Simulation summary

RPBE-D3//r²SCAN+rVV10 run on C2F4 on the hydroxylated (0001) face of alpha-phase Al2O3 bearing 15.3 bridging OH nm⁻², 0.73 intact molecules per nm² (remark: not checked against measurements) finished: ΔE_ads (negative means binding) = -0.35 eV
RPBE run on Ga2O3 (gallium sesquioxide) [C2/m], β-Ga2O3 type, a > c > b, monoclinic angle 104°, pure shear stress on the (100) plane in the [00-1] direction (remark: the same calculation in r2SCAN missed its lab check) finished: ideal shear strength (ISS) taken as the first peak in true stress = 11.2 GPa
r²SCAN+rVV10 run on Au adatom on Ni(111) (remark: this method missed its lab check on barriers) finished: Ed (hopping, easiest direction) = 0.099 eV
HSE06 (relaxed in HSE06) run on an O vacancy holding two H in amorphous In-Ga-Zn oxide (In:Ga:Zn = 2:1:2) (remark: a learned potential made the glass; not checked against measurements; a larger cell would probably lower r2SCAN's barrier at some sites) finished: site-to-site standard deviation of the lowest single-hop barrier from two metal-bound H atoms to one metal-bound H and a hydroxyl group in charge state 0 = 0.35 eV, standard deviation across sites of the lowest single-step barrier for H2 formation from two metal-bound H atoms in charge state 0 = 0.40 eV
LC-ωPBE-D3(BJ)/SMD//B3LYP-D4 with no outer waters run on reaction [Cd(H2O)7]²⁺ + C2H7NO ⇌ [Cd(C2H7NO)(H2O)4]²⁺ + 3 H2O in aqueous solution, ligand, in any protonation state: ethanolamine (remark: the same calculation in ωB97M-V/SMD missed its lab check; the method's mean absolute error on like measurements is 8.8 log units) finished: log10 of the stability constant at 25 °C = 9.6
r²SCAN + a Boltzmann size-effect model run on L10 PdZn, (110) surface orientation, [001] transport direction, no grain boundaries, purely diffuse surface scattering (remark: not checked against measurements; its bulk resistivity comes from a calculation that missed its lab check) finished: electrical resistivity as a 5 nm thin film at 295 K = 6.72 μΩ cm, electrical resistivity as a 10 nm thin film at 295 K = 5.12 μΩ cm, electrical resistivity as a 20 nm thin film at 295 K = 4.09 μΩ cm
scalar-relativistic r²SCAN run on isolated system of one neutral tin atom and one neutral cesium atom, lowest electronic state identified finished: highest occupied one-electron energy level at an internuclear separation of 1.4 Å = -3.13 eV, highest occupied one-electron energy level at an internuclear separation of 1.5 Å = -3.12 eV, highest occupied one-electron energy level at an internuclear separation of 1.6 Å = -3.10 eV, highest occupied one-electron energy level at an internuclear separation of 1.8 Å = -3.02 eV, highest occupied one-electron energy level at an internuclear separation of 2 Å = -2.92 eV, highest occupied one-electron energy level at an internuclear separation of 2.2 Å = -2.81 eV
DD-RSH-CAM run on GaSb (gallium(III) antimonide), point defect Mo_i (remark: a lower state may be missing; this method missed its lab check) finished: minimum stable charge q_min = 0.00 e
PBEsol on rescaled r²SCAN geometries run on Al3Sc (scandium trialuminide) [Pm-3m], unsupported (100) film with a thickness of 0.61 nm, made, thickness 3 atomic layers, two Al-terminated surfaces, plus an ordered top-side N adlayer, areal density 6 at./nm², T = 300 K, I ∥ [010] (remark: not checked against measurements) finished: Sharvin conductance per unit width with EF shifted by -0.2 eV = 4.60 G₀/nm, Sharvin conductance per unit width with EF shifted by -0.1 eV = 3.63 G₀/nm, Sharvin conductance per unit width with EF shifted by +0.1 eV = 2.83 G₀/nm, Sharvin conductance per unit width with EF shifted by +0.2 eV = 2.96 G₀/nm
r²SCAN+rVV10 run on 5-atom cobalt cluster on oxygen-covered Ru(0001) (1/4 monolayer, hcp hollows, 2×2), minimum-energy configuration found, non-reacted with the surface (remark: this method missed its lab check; a larger cell may hold a lower, longer shape; rests on an intact structure that is metastable against reacting with the surface; the slab's magnetism may be an artefact) finished: adatom detachment energy (one atom, final state an isolated adatom) = 0.54 eV
B3LYP-D4/C-PCM run on Si-O cleavage by aqueous HO2⁻ (O-O bond preserved) in a SiF3-OSi(OH)3 cluster representing SiO2, explicit solvation by 3 further H2O, 1 mol dm⁻³ etchant, by an associative mechanism (remark: this method missed its lab check) finished: ΔG(lower → upper point) at T = 25 °C using the barrier-determining pair from ωB97M-V = 61.2 kJ/mol
r²SCAN-D4//ωB97X-D3(BJ) run on gas-phase dissociation iPrOH → CH3CH(CH2)OH + H, parent molecule: isopropanol (remark: not checked against measurements) finished: BDE(0 K) = 4.11 eV
DFT-HSE06 run on a Si dangling bond (backed by three Si) near the interface of Si2N2O on Si(001), 1.0 Å into the Si from interface 2, total charge -1, reaction: Si-H + H in a bond of the channel → bare Si + H2 (remark: one path at one site in one model; the bonds that change differ from those named; the products have a lower arrangement; this method missed its lab check) finished: energy of the final state relative to the neutral dangling bond alone, H2 in the gas and an electron at the conduction edge of Si = 0.68 eV
harmonic transition-state theory on optB88-vdW//rev-vdW-DF2 run on NH dissociation step on Hf/N-terminated HfN(100) (NH(a) → H(a) + N(a)) (remark: the same calculation in rev-vdW-DF2 missed its lab check on barriers; the program warned about an electronic state) finished: lg(k_fwd/s⁻¹) at 200 °C = -8.2, lg(k_fwd/s⁻¹) at 300 °C = -4.6, lg(k_fwd/s⁻¹) at 400 °C = -2.1, log10 of the reverse rate constant in s⁻¹ at 300 °C, per site at unit coverages = 2.4
rev-vdW-DF2 run on adlayer of HfCp on Si-terminated HfSi(210) (axes b < c < a), simulation cell of 1.07 nm² in the surface plane (remark: not checked against measurements; lies above a mixture of thinner and denser layers in rev-vdW-DF2) finished: E_f per adsorbate at 1.9 nm⁻² (average, referenced to Hf(s), CH4(g) and H2(g)) = 4.35 eV
transition-state theory on optB88-vdW//r²SCAN+rVV10 run on amorphous HfO2 with 6.7 OH/nm², reaction [C4H10O3P]H* + Hf(NMe2)4 → [C4H10O3P]Hf(NMe2)3* + HNMe2 (Hf(NMe2)4 = tetrakis(dimethylamido)hafnium) at a full inhibitor layer of butylphosphonic acid (bound by BuPO3H2 + OH* → PC4H10O3* + H2O; 3.3 per nm²), in-plane cell area 1.19 nm², pressure of the gas 10 Pa (remark: not checked against measurements; from a constrained structure, not a true saddle; one patch of a glass that a learned potential made; the top may be a constrained point on the way into the layer; with estimated vibrations) finished: Arrhenius parameter Ea for the rate constant from the adsorbed state at 250 °C = 0.40 eV, log10 of the surface reaction rate constant relative to the adsorbed state, k in s⁻¹, T = 250 °C = 3.7, base-10 logarithm of the reverse rate coefficient in s⁻¹ at 250 °C = 5.8, log10 of the reaction probability at 250 °C = -6.4
LC-ωPBE-D3(BJ)/SMD//B3LYP-D4 run on breaking of the Si-N bond of the SiN_x model cluster Si(NHSiH3)(NH2)2-NH2 by the HF/H3O⁺ pair in water, associative route in 1 M pre-associated etchant with 3 extra explicit solvent waters, an alternative to the lowest-lying route located (remark: this method missed its lab check; ωB97M-V's Si-N barriers are far below those from measured etch rates) finished: Gibbs free energy barrier at 25 °C (largest rise from the reactants or any preceding minimum) = 37.8 kJ/mol
scalar-relativistic LDA run on isolated system of one neutral helium atom and one neutral zinc atom, lowest electronic state found, classical scattering, repulsive part of the potential, vs. center-of-mass energy (remark: not checked against measurements) finished: diffusion cross section at 100 eV = 1.24 Å², diffusion cross section at 300 eV = 0.584 Å², diffusion cross section at 1000 eV = 0.230 Å², diffusion cross section at 3000 eV = 0.0831 Å²
HSE06 on r²SCAN geometries run on amorphous mixed oxide of indium, gallium and zinc in the atomic proportions 2:2:1, In atom (bonded to 7 O; to 6 O without the defect; 2.89 Å from the defect) at interstitial H (charge -1; as a hydroxyl; nearest metals Ga at 2.7 Å, Zn at 2.7 Å, In at 2.9 Å, In at 2.9 Å and In at 3.1 Å) (remark: such values missed their lab check, which had only other elements; a learned potential made the glass; metals trap two of the electrons, and in HSE06 such forms are almost never as stable as charge +1) finished: nuclear quadrupole interaction constant C_Q(¹¹⁵In) = -147 MHz
rev-vdW-DF2//r²SCAN+rVV10 run on bare Cu(111) surface, reaction HfCp(NMe2)3 → C11H22HfN3* + H* (by C-H scission; HfCp(NMe2)3 = (cyclopentadienyl)tris(dimethylamido)hafnium) at a full inhibitor layer of pivalic acid (bound by tBuCOOH → C5H9O2* + ½ H2; 3.4 per nm²), lateral cell area: 1.48 nm² (remark: not checked against measurements; an unconfirmed saddle; the inhibitors move aside, over an unknown barrier) finished: apparent barrier (transition state vs. separated reactants) = 1.25 eV, transition-state energy relative to the adsorbed state = 1.82 eV, ETS(inhibited) − ETS(uninhibited), each at its best site = 1.59 eV
DFT-r2SCAN run on InGaZnO4 (indium gallium zinc oxide) [P2/m], W_In–Li_Zn pair, row-ordered Ga/Zn, charge state +2, at the In site coordinated by 6 O (2.15–2.21 Å) finished: atoms-in-molecules (AIM) charge of one indium atom 3.1 Å from the defect's center = 1.94 e, atoms-in-molecules (AIM) charge of one zinc atom 3.7 Å from the defect's center = 1.34 e, atoms-in-molecules (AIM) charge of one oxygen atom 3.8 Å from the defect's center = -1.27 e, atoms-in-molecules (AIM) charge of one indium atom 3.8 Å from the defect's center = 1.95 e, atoms-in-molecules (AIM) charge of one oxygen atom 3.9 Å from the defect's center = -1.31 e, atoms-in-molecules (AIM) charge of one zinc atom 4.1 Å from the defect's center = 1.34 e
r²SCAN on HSE06 geometries run on 4H-carborundum, point defect V_C, 4H polytype, charge +1, spin 1/2, on the quasi-cubic site of C, about Cs symmetry, nucleus: C with 4 Si at 1.85 to 1.90 Å, 1.85 Å from the atom with the most spin, mean of 2 alike finished: Voronoi spin population of the atom = 0.034 electrons
rev-vdW-DF2//r²SCAN+rVV10 run on WCl6 adsorbed at the bare (101) facet of anatase-phase TiO2, 0.86 intact molecules per nm² (remark: not checked against measurements; at best metastable, as a reacted form is lower in r2SCAN+rVV10) finished: ΔE_ads (negative means binding) = -0.62 eV
r²SCAN+rVV10 with HSE06 band edges run on 2H-tungsten(IV) selenide [P63/mmc], point defect Ce_W (remark: not checked against measurements) finished: q_max (stable charge states) = 0.00 e, minimum stable charge q_min = -2 e
a collision-limit estimate on r²SCAN-D4//PBE0-D3(BJ) run on gas-phase reaction SnCl3(OiPr) → SnCl2(OiPr) + Cl (remark: not checked against measurements) finished: common logarithm of an upper bound on the high-pressure-limit rate constant in s⁻¹ at 200 °C = -20.4, common logarithm of an upper bound on the high-pressure-limit rate constant in s⁻¹ at 300 °C = -13.8, common logarithm of an upper bound on the high-pressure-limit rate constant in s⁻¹ at 400 °C = -9.2
ωB97M-V/C-PCM//B3LYP-D4 run on the aqueous oxidation of the Ge-Ge bond of Ge(OH)3-GeH3 (a cluster model of germanium) by H2O2, 3 further explicit waters, etchant at 1 mol/L, multistep oxidation (remark: this method missed its lab check; in ωB97M-V/SMD it lies below a neighboring minimum, so is no barrier from that side) finished: Gibbs free energy of the first transition state (Ge-O bond formation and 2 H transfers) relative to the separated reactants at 25 °C = 80.6 kJ/mol
r²SCAN-D4//ωB97X-D3(BJ) run on gaseous ZrCp(NMe2), name: (cyclopentadienyl)(dimethylamido)zirconium (remark: not checked against measurements; a ground state's spin is unsure) finished: adiabatic electron affinity (AEA) = 0.42 eV, vertical electron detachment energy of the anion = 0.40 eV
LC-ωPBE-D3(BJ)/SMD//B3LYP-D4 run on the aqueous cleavage of the Si-H bond of SiH(GeH3)F-H (a cluster model of SiGe) by HF, 3 further explicit waters, etchant at 1 mol/L, associative path (remark: this method missed its lab check) finished: Gibbs free energy barrier at 25 °C (largest rise from the reactants or any preceding minimum) = 65.8 kJ/mol, log₁₀(k_TST/s⁻¹) per bond (25 °C, [etchant] = 1 M) = 1.3
rev-vdW-DF2 run on CH3CH2CHC adspecies on the Si termination of CoSi2(111) finished: nearest surface Si distance from adsorbate C = 1.84 Å, nearest surface Co distance from adsorbate C = 1.96 Å, longest C-C bond length in the adsorbate = 1.53 Å
harmonic transition-state theory on RPBE//rev-vdW-DF2 run on HCHO* -> HCO* + H* on IrSi(011) with Si termination, in the b < a < c setting finished: lg(k_fwd/s⁻¹) at 200 °C = 6.7, lg(k_fwd/s⁻¹) at 300 °C = 7.8, lg(k_fwd/s⁻¹) at 400 °C = 8.6, log10 of the reverse rate constant in s⁻¹ at 300 °C, per site at unit coverages = 8.1, log10 of the reactive sticking coefficient at 300 °C = -0.3
r²SCAN+rVV10 run on wurtzite AlN co-doped with Ca (12.5% of cation sites) and Ti (12.5% of cation sites), fully relaxed, single Al36Ca6Ti6N48 SQS (remark: not checked against measurements) finished: lattice parameter a = 3.220 Å, lattice constant c = 5.048 Å
DFT-PBEsol run on Sn-doped rutile TiO2 (1 Sn replacing Ti in 8 formula units), monodomain C2/m phase under (110) epitaxial strain of -2%, referred to ideal rutile axes a ≤ b, fixed-strain response at 0 K (remark: the same calculation in r2SCAN+rVV10 missed its lab check; undoped rutile TiO2 comes out much too soft) finished: average total (electronic + ionic) dielectric constant = 75.9, out-of-plane static dielectric constant = 76.8, a-axis static dielectric constant = 74.6, zero-frequency dielectric constant for E ∥ b = 74.6, static dielectric constant along c = 78.3